## ordered In0.6Ga0.4As (R3m, rhombohedral)
GGA-PBEsol results
theoretical band gap: 0.00 eV

## AgAuI2 (P63/mmc, hexagonal)
GGA-PBEsol results
remark: doubtful
hole mass (harmonic mean over directions): 0.659 m_e

## BaO6Sr2Zn3 (C2, monoclinic), pressure: 6 GPa
GGA-PBEsol results
static dielectric constant: 13.6

## Ge2TiV2W (P4mm, tetragonal)
r²SCAN results
lowest optical phonon at the zone centre (negative if imaginary): 95.80 cm⁻¹

## IrIn2 (I4/mcm)
GGA-PBEsol results
volume: 19.6 Å³/atom

## lanthanum ditelluride (P21/c, monoclinic)
GGA-PBEsol results
lowest optical phonon at the zone centre (negative if imaginary): 22.67 cm⁻¹

## InNZr2 (P63/mmc, hexagonal), +1.5% strain along [0001], no Poisson relaxation
GGA-PBEsol results
theoretical band gap: 0.00 eV

## CuGaInKTe4 (I-4, tetragonal)
r²SCAN results
volume: 33.6 Å³/atom